Task: estimate the r²SCAN, with a whole hole result for MnTiH (space group P4/nmm, tetragonal) (element: Mn, hole: whole) (remark: may be 1 to 2 eV off in a magnet with no gap).
Answer: first-inflection energy of the manganese K absorption edge with a full 1s core hole 6543.2 eV, full-core-hole first-peak position in Mn 1s XAS 6544.2 eV and Mn K-edge XANES main peak position with a full core hole 6560.1 eV